First-principles data

CoGaNb4 in P4/mcc, no. 124 | r2SCAN meta-GGA | resistivity times mean free path along worst axis 19.0 ×10⁻¹⁶ Ω m²
Bi2O6Zn in P-31m, no. 162 | r2SCAN shifted to the HSE06 gap | refractive index at long wavelengths 2.40 | electronic permittivity 5.77 | refractive index at 589 nm 2.46 | birefringence at long wavelengths 0.042 | birefringence at 589 nm 0.355 | onset of direct absorption at 1 per μm 1.18 eV
Cr2PdS4 in Fd-3m, no. 227 | r2SCAN meta-GGA | mean Bader basin volume (Pd) 19.6 Å³ | mean Bader basin volume (Cr) 9.5 Å³ | mean Bader basin volume (S) 21.3 Å³
ScMg2Pd9 in P4/mmm | r2SCAN meta-GGA | mean Bader basin volume (Sc) 9.8 Å³ | mean Bader basin volume (Mg) 5.4 Å³ | mean Bader basin volume (Pd) 18.2 Å³
AuBa2Ge3 in Fmmm, no. 69 | r2SCAN meta-GGA | elastic constant (C44) 28.3 GPa | elastic constant (C55) 43.8 GPa | elastic constant (C66) 30.5 GPa
Ba2In3Ga in Cm | r2SCAN meta-GGA | plasma frequency 2.17 eV | rms Fermi velocity 5.41 ×10⁵ m/s | resistivity times mean free path 59.6 ×10⁻¹⁶ Ω m² | lowest plasma frequency 1.74 eV | highest plasma frequency 2.64 eV | resistivity times mean free path along best axis 42.1 ×10⁻¹⁶ Ω m²
Ca3Ga2N4 in C2/c, no. 15 | r2SCAN meta-GGA | shear modulus 71.2 GPa | Young's modulus 178 GPa | Poisson ratio 0.25 | density 4.27 g/cm³ | hydrostatic bulk modulus 116 GPa | universal anisotropy index 0.46 [measured: density 4.211 g/cm³ (α, monoclinic, X-ray density)]
Al2BLaOs2 in P4/mmm, no. 123 | r2SCAN meta-GGA | mean interband ε2 from 800 to 2500 nm 28
MnPtCr2O8 in Cmmm | r2SCAN+U | net moment 0.08 μB per atom
CaPtGe2 in Immm | r2SCAN meta-GGA | plasma frequency 3.67 eV | rms Fermi velocity 5.88 ×10⁵ m/s | resistivity times mean free path 23.0 ×10⁻¹⁶ Ω m² | lowest plasma frequency 2.52 eV | highest plasma frequency 4.80 eV | resistivity times mean free path along best axis 14.6 ×10⁻¹⁶ Ω m²
Y5In3S in P63/mcm | r2SCAN meta-GGA | states at the Fermi level 0.65 per eV per atom
CaY2Rh3 in P4/mmm | r2SCAN meta-GGA | unscreened plasma energy of free electrons 5.43 eV | least unscreened plasma energy over polarisations 5.32 eV | lowest plasmon 10.44 eV | plasmonic quality −ε1/ε2 at 633 nm 0.55 | sunlight absorbed by an opaque piece 38 % | daylight through a 10 nm film 45 %
VW in P2_1/m, no. 11 | r2SCAN meta-GGA | volume 14.6 Å³ per atom
Na2PPd in Cmcm, no. 63 | r2SCAN meta-GGA | mean Bader basin volume (Na) 9.9 Å³ | mean Bader basin volume (Pd) 27.7 Å³ | mean Bader basin volume (P) 33.6 Å³
cubic magnesium phosphide | r2SCAN meta-GGA | gap slope with pressure -15.5 meV/GPa | theoretical gap slope with log volume 0.96 eV | theoretical least direct gap slope with log volume 0.96 eV | hydrostatic bulk modulus 61.8 GPa
Ag5MgZn6 in Immm, no. 71 | r2SCAN meta-GGA | states at the Fermi level per eV per atom of its element (Ag 4d) 0.033 | states at the Fermi level per eV per atom of its element (Zn 3d) 0.004